Calculated properties

With BLYP, we obtain for CsRb2VO4 [I-42m] (at 2.5 GPa) a calculated energy gap of 3.8 eV.